DFT-PBEsol run on PbCaSe2 in P4/mmm (remark: doubtful) finished: mixing enthalpy with respect to Fm-3m CaSe and Fm-3m PbSe = 8.645 meV per atom